First-principles data

(001)-oriented tetragonal VAu8 surface [No. 139], slab thickness = 6.0 Å | PBEsol (remark: not the ground state) | density of states within about 0.2 eV of the Fermi level: 0.827 states/eV per atom | spin polarisation near the Fermi level: 53.37 % | largest spin moment on one atom: 2.568 μB
Ti3Fe2Pd, (110)-oriented film, film thickness ~8 Å, plane indexed on the ordered lattice, Ru replacing the outermost Fe atoms | PBEsol | density of states within about 0.2 eV of the Fermi level: 0.891 states/eV per atom
(010)-oriented orthorhombic Ca2YAu3 surface [No. 65], slab thickness = 22.8 Å | r2SCAN+SOC | density of states within about 0.2 eV of the Fermi level: 0.568 states/eV per atom
(100)-oriented tetragonal Nb5SiAs2 surface [No. 140], slab thickness = 10.0 Å | optB88-vdW | density of states within about 0.2 eV of the Fermi level: 0.685 states/eV per atom
(100)-oriented tetragonal MgY2Cu2 surface [No. 127], slab thickness = 3.8 Å | HISS+SOC (remark: doubtful) | density of states within about 0.2 eV of the Fermi level: 0.608 states/eV per atom
tetragonal Hf4MnRh3 [No. 123] | PBEsol | density of states within about 0.2 eV of the Fermi level: 0.734 states/eV per atom | elastic constant C11: 223.9 GPa | elastic constant C12: 146.2 GPa | elastic constant C13: 193.9 GPa | elastic constant C33: 198.7 GPa | elastic constant C44: 60.57 GPa
rhombohedral BaMoF6 [No. 148] | PBEsol | density of states within about 0.2 eV of the Fermi level: 0.981 states/eV per atom | spin polarisation near the Fermi level: 100 % | shear modulus (Hill average): 13.06 GPa | Young's modulus (Hill average): 33.77 GPa | elastic constant C11: 45.21 GPa | elastic constant C12: 9.85 GPa
(001)-oriented orthorhombic UWC2 surface [No. 62], slab thickness = 11.0 Å | r2SCAN+D3(BJ) | density of states within about 0.2 eV of the Fermi level: 0.957 states/eV per atom
(0001)-oriented rhombohedral CoPt2Al4 surface [No. 166], slab thickness = 6.8 Å | PBEsol (remark: doubtful: the average over energy may be far from the value at the Fermi level itself, and can even change the other way) | density of states within about 0.2 eV of the Fermi level: 0.211 states/eV per atom
PdCuGa, (100)-oriented film, thickness ≈ 8 Å, Li substituted for the outermost Cu | PBEsol (remark: doubtful) | density of states within about 0.2 eV of the Fermi level: 0.502 states/eV per atom
(110)-oriented monoclinic Au7Ag2In2 surface [No. 12], slab thickness = 6.2 Å | HSE06 (remark: doubtful: the cells may differ in a second way, such as a distortion that only some of them made, so their differences needn't come from the stated change) | density of states within about 0.2 eV of the Fermi level: 0.289 states/eV per atom
Sc3PtGa5 [P-62m], (10-10) surface, 5.7 Å film | HSE06 | density of states within about 0.2 eV of the Fermi level: 0.724 states/eV per atom
(010)-oriented monoclinic CaMg3Zn surface [No. 11], slab thickness = 4.3 Å | BEEF-vdW (remark: doubtful) | density of states within about 0.2 eV of the Fermi level: 0.749 states/eV per atom
Ti3C2O [C2/m], (010) surface, 13.6 Å film | PBEsol | density of states within about 0.2 eV of the Fermi level: 0.414 states/eV per atom
(11-20)-oriented hexagonal AlB2 surface [No. 191], slab thickness = 9.0 Å | HSE06 | density of states within about 0.2 eV of the Fermi level: 0.165 states/eV per atom
(10-10)-oriented hexagonal CaCu2Al surface [No. 194], slab thickness = 7.3 Å | HSE06 | density of states within about 0.2 eV of the Fermi level: 0.478 states/eV per atom
rhombohedral Ca2LaZn2Ga2 [No. 166] | SG4 | density of states within about 0.2 eV of the Fermi level: 0.503 states/eV per atom
PuTe [Fm-3m], (110) surface, 4.3 Å film | r2SCAN | density of states within about 0.2 eV of the Fermi level: 1.286 states/eV per atom | spin polarisation near the Fermi level: 99.99 % | largest spin moment on one atom: 5.663 μB
IrRh2Pt [P4/mmm], (110) surface, 7.6 Å film | HSEsol+SOC | density of states within about 0.2 eV of the Fermi level: 1.016 states/eV per atom
(110)-oriented monoclinic BaIn3Bi2 surface [No. 12], slab thickness = 10.6 Å | PBEsol | density of states within about 0.2 eV of the Fermi level: 0.414 states/eV per atom
(110)-oriented tetragonal Sc3RuAg2 surface [No. 123], slab thickness = 9.2 Å | AM05 | density of states within about 0.2 eV of the Fermi level: 0.889 states/eV per atom
(010)-oriented monoclinic YZr5N6 surface [No. 12], slab thickness = 4.9 Å | LDA | density of states within about 0.2 eV of the Fermi level: 0.614 states/eV per atom
Y3MnAl3Ge2 [P-62m] | r2SCAN (remark: not the ground state) | density of states within about 0.2 eV of the Fermi level: 0.471 states/eV per atom | spin polarisation near the Fermi level: -17.18 % | largest spin moment on one atom: 3.083 μB
orthorhombic La3In2 [No. 71] | r2SCAN | density of states within about 0.2 eV of the Fermi level: 0.777 states/eV per atom